{"compound": "CuAgAl", "space_group": "C2/m", "method": "r²SCAN", "computed VBM–CBM gap [eV]": 0.0}
{"compound": "tetragonal Ni2TiY", "space_group": "P4/mmm", "method": "r²SCAN", "interband ε_2 at 0.5 eV": 59, "interband ε_2 at 0.75 eV": 30, "interband ε_2 at 1 eV": 26, "interband ε_2 at 1.25 eV": 25, "interband ε_2 at 1.5 eV": 22, "interband ε_2 at 2 eV": 18}
{"compound": "tetragonal Ag3CoY4", "space_group": "P4/mmm", "method": "r²SCAN", "rigidity modulus [GPa]": 32.0, "elastic modulus (E) [GPa]": 83.6, "Poisson ratio (ν)": 0.31, "theoretical density [g cm⁻³]": 6.73, "modulus of hydrostatic compression [GPa]": 72.2, "universal anisotropy": 0.10}
{"compound": "rhombohedral SnAu2As", "space_group": "R-3m", "method": "r²SCAN", "K_0 [GPa]": 95}
{"compound": "orthorhombic Sr6P3F", "space_group": "Cmc21", "method": "r²SCAN+rVV10", "average Bader volume per Sr atom [Å3]": 24.0, "average Bader volume per P atom [Å3]": 49.8, "average Bader volume per F atom [Å3]": 17.9}
{"compound": "orthorhombic Au2Cu3Ni", "space_group": "Cmmm", "method": "r²SCAN", "interband ε_2 at 0.5 eV": 30, "interband ε_2 at 0.75 eV": 51, "interband ε_2 at 1 eV": 45, "interband ε_2 at 1.25 eV": 36, "interband ε_2 at 1.5 eV": 23, "interband ε_2 at 2 eV": 15}
{"compound": "Cu2Au5Zn", "space_group": "I4/mmm", "method": "r²SCAN", "EFG V_zz (Cu) [×10²¹ V/m²]": 1.75, "asymmetry parameter η of the Cu EFG tensor": 0.16, "Cu quadrupolar coupling magnitude [MHz]": 9.32, "maximum copper nuclear quadrupole resonance (NQR) frequency [MHz]": 4.68, "EFG V_zz (Zn) [×10²¹ V/m²]": -0.75, "asymmetry parameter η of the Zn EFG tensor": 0.00}
{"compound": "trigonal InCoTeO6", "space_group": "P312", "method": "r²SCAN+U", "E(VB) − E(VB−1) [eV]": 0.10}
{"compound": "YCd3", "space_group": "Cmcm", "method": "r²SCAN", "formation energy [eV per atom]": -0.3}
{"compound": "tetragonal CaSrCs2As2", "space_group": "P-4m2", "method": "r²SCAN+rVV10", "per-atom electron population of the occupied Cs(5p) states": 6.0, "normalized first moment of the occupied Cs 5p projected density of states about the VBM [eV]": -9.34, "per-atom electron population of the occupied As(4s) states": 1.8, "normalized first moment of the occupied As 4s projected density of states about the VBM [eV]": -8.58, "per-atom electron population of the occupied As(4p) states": 4.9, "normalized first moment of the occupied As 4p projected density of states about the VBM [eV]": -0.55}
{"compound": "NaAlGe2O6", "space_group": "C2/c", "method": "r²SCAN", "average volume per atom [Å³/atom]": 13}
{"compound": "Ti2Ta2C3", "space_group": "C2/m", "method": "r²SCAN", "lightness (L*)": 76, "CIELAB a* (+ red, − green)": 0.00, "b* coordinate in CIELAB colour space": 4, "metric chroma C*_ab": 4}